{"compound": "Pd₆InGe", "space_group": "Fmmm", "method": "SevenNet-0 (machine-learned potential)", "minimum optical phonon frequency ω_min at the Γ point (imaginary modes negative) [cm⁻¹]": -30.09}
{"compound": "Fe₃Ru₂Pt₄Ni₃", "space_group": "P2/m", "method": "PET-OMat-S (machine-learned potential)", "remark": "not the ground state", "minimum optical phonon frequency ω_min at the Γ point (imaginary modes negative) [cm⁻¹]": 79.41}
{"compound": "C₂H₄N₂S₂", "space_group": "P2₁/c", "method": "PET-OMat-S+D3(BJ) (machine-learned potential)", "minimum optical phonon frequency ω_min at the Γ point (imaginary modes negative) [cm⁻¹]": 58.04}
{"compound": "ordered InP₀.₄As₀.₄Sb₀.₂", "space_group": "R3m", "method": "PET-OMAD-S (machine-learned potential)", "minimum optical phonon frequency ω_min at the Γ point (imaginary modes negative) [cm⁻¹]": 29.22}
{"compound": "CaMgSn₂O₆", "space_group": "Pmn2₁", "method": "MACE-MPA-0 (machine-learned potential)", "minimum optical phonon frequency ω_min at the Γ point (imaginary modes negative) [cm⁻¹]": 40.60}
{"compound": "Mg₂SiO₄", "space_group": "P-3m1", "method": "GGA-PBEsol", "minimum optical phonon frequency ω_min at the Γ point (imaginary modes negative) [cm⁻¹]": 145.3, "direction-averaged optical dielectric constant": 2.856, "n_∞ (orientational average)": 1.690, "birefringence (n_e − n_o)": 0.026, "experimental value": "Mg2SiO4 (forsterite): refractive index = 1.67 (at 589 nm, single value for birefringent crystal); Mg2SiO4 (forsterite, Pnma): size of the birefringence = 0.035 (at 589 nm)"}
{"compound": "BaCu₂S₂", "space_group": "I4/mmm", "method": "PET-MAD-S 1.6 (machine-learned potential)", "minimum optical phonon frequency ω_min at the Γ point (imaginary modes negative) [cm⁻¹]": 75.37}
{"compound": "Mg₂PdH₄", "space_group": "I4/mmm", "method": "GGA-PBEsol", "minimum optical phonon frequency ω_min at the Γ point (imaginary modes negative) [cm⁻¹]": 141.6}